Crystal; Symmetry; System; observed; Theory; Result
beryllium fluoride (BeF₂); #44; -; "BeF2 (amorphous): density 1.986 g/cm³ (298 K); BeF2 (phase not stated): cohesive energy 1502 kJ/mol (atomization energy of the solid, per formula unit)"; DFT (PBE); "ρ_calc 1.27 g/cm3; E_hull (compound itself excluded from the hull) 23 meV atom⁻¹; crystal binding energy relative to isolated atoms 5.25 eV/atom"
Y3Mg2CoSi3; Amm2; -; -; r2SCAN meta-GGA; "ρ_calc 4.27 g/cm3; crystal binding energy relative to isolated atoms 4.39 eV/atom; density of states at the Fermi level 0.34 per eV per atom"
sodium manganese dioxide (NaMnO₂); #15; -; NaMnO2 (β, Pmmn): density 4.2 g/cm³; r2SCAN meta-GGA; "ρ_calc 4.34 g/cm3; E_hull (compound itself excluded from the hull) 39 meV atom⁻¹; crystal binding energy relative to isolated atoms 4.53 eV/atom"
Ba₂Pt; #166; -; -; r²SCAN+rVV10; "ρ_calc 5.86 g/cm3; E_hull (compound itself excluded from the hull) -19 meV atom⁻¹; crystal binding energy relative to isolated atoms 4.19 eV/atom; density of states at the Fermi level 0.44 per eV per atom"
TiMnCuBe₃; #160; -; -; r2SCAN meta-GGA; "ρ_calc 5.00 g/cm3; E_hull (compound itself excluded from the hull) 3 meV atom⁻¹; crystal binding energy relative to isolated atoms 4.11 eV/atom; density of states at the Fermi level 0.56 per eV per atom"
Cs₅AgSn₄; #119; -; -; DFT (PBE); "ρ_calc 3.22 g/cm3; crystal binding energy relative to isolated atoms 2.02 eV/atom"
Ba₂NiMnO₆; #166; -; -; r2SCAN meta-GGA; "ρ_calc 6.36 g/cm3; E_hull (compound itself excluded from the hull) 72 meV atom⁻¹; crystal binding energy relative to isolated atoms 5.12 eV/atom; density of states at the Fermi level 0.35 per eV per atom"
Zr3Co3Ge3H2; P-62m; -; -; r2SCAN meta-GGA; "ρ_calc 7.89 g/cm3; E_hull (compound itself excluded from the hull) 0 meV atom⁻¹; crystal binding energy relative to isolated atoms 4.90 eV/atom; density of states at the Fermi level 0.33 per eV per atom"
AlSn2PO6; P-31c; -; -; r²SCAN+rVV10; "ρ_calc 4.88 g/cm3; E_hull (compound itself excluded from the hull) 134 meV atom⁻¹; crystal binding energy relative to isolated atoms 5.32 eV/atom"
Bi2Hf2S7; P-3m1; -; -; r²SCAN+rVV10; "ρ_calc 6.24 g/cm3; E_hull (compound itself excluded from the hull) 66 meV atom⁻¹; crystal binding energy relative to isolated atoms 4.76 eV/atom"
sodium oxide (Na₂O); #129; no spin; Na2O (Fm-3m): density 2.39 g/cm³ (298 K), cohesive energy 879.04 kJ/mol (atomization enthalpy from thermochemical formation enthalpies); r2SCAN meta-GGA; "ρ_calc 2.52 g/cm3; crystal binding energy relative to isolated atoms 2.91 eV/atom"
Rb₂FeF₆; #12; -; -; r²SCAN+U; "ρ_calc 4.00 g/cm3; E_hull (compound itself excluded from the hull) -29 meV atom⁻¹"
Y2Fe2Ni15; R-3m; -; -; DFT (PBE); "ρ_calc 8.03 g/cm3; E_hull (compound itself excluded from the hull) 30 meV atom⁻¹; crystal binding energy relative to isolated atoms 4.92 eV/atom; density of states at the Fermi level 1.14 per eV per atom"
Bi₂AuS₃Cl; #8; -; -; vdW-DF3-opt2; "ρ_calc 6.02 g/cm3; E_hull (compound itself excluded from the hull) 105 meV atom⁻¹"
GdPdCd; #189; -; -; DFT (PBE); "ρ_calc 9.25 g/cm3; E_hull (compound itself excluded from the hull) -7 meV atom⁻¹; crystal binding energy relative to isolated atoms 3.40 eV/atom; density of states at the Fermi level 0.89 per eV per atom"
HfFe₅; #186; -; -; r2SCAN meta-GGA; "ρ_calc 9.46 g/cm3; E_hull (compound itself excluded from the hull) 19 meV atom⁻¹; crystal binding energy relative to isolated atoms 5.06 eV/atom; density of states at the Fermi level 0.31 per eV per atom"
Mn5F6; P-31m; -; -; r²SCAN+U; "ρ_calc 2.51 g/cm3; E_hull (compound itself excluded from the hull) 399 meV atom⁻¹"
Tl3NbS4; I-43m; -; -; r²SCAN+rVV10; "ρ_calc 6.22 g/cm3; E_hull (compound itself excluded from the hull) -38 meV atom⁻¹; crystal binding energy relative to isolated atoms 4.04 eV/atom"
K₄MnO₃I₂; #12; -; -; r²SCAN+rVV10; "ρ_calc 3.11 g/cm3; E_hull (compound itself excluded from the hull) 30 meV atom⁻¹; crystal binding energy relative to isolated atoms 3.70 eV/atom"
ZnMnS2; P3m1; -; -; r²SCAN+rVV10; "ρ_calc 3.78 g/cm3; E_hull (compound itself excluded from the hull) 18 meV atom⁻¹; crystal binding energy relative to isolated atoms 3.85 eV/atom"
Ba₂MgCl₆; #87; -; -; r²SCAN+rVV10; "ρ_calc 3.69 g/cm3; E_hull (compound itself excluded from the hull) 35 meV atom⁻¹; crystal binding energy relative to isolated atoms 4.30 eV/atom"
L21 Ru₂VSi; -; -; -; r2SCAN meta-GGA; "ρ_calc 9.10 g/cm3; E_hull (compound itself excluded from the hull) -76 meV atom⁻¹; crystal binding energy relative to isolated atoms 6.13 eV/atom; density of states at the Fermi level 0.51 per eV per atom"
CoBe₅; #216; -; CoBe5 (phase not stated): density 3.446 g/cm³ (X-ray density); DFT (PBE); "ρ_calc 3.57 g/cm3; E_hull (compound itself excluded from the hull) -5 meV atom⁻¹; crystal binding energy relative to isolated atoms 4.14 eV/atom; density of states at the Fermi level 0.47 per eV per atom"
MgPd₃S₆; #12; -; -; rev-vdW-DF2; "ρ_calc 4.87 g/cm3; E_hull (compound itself excluded from the hull) 81 meV atom⁻¹"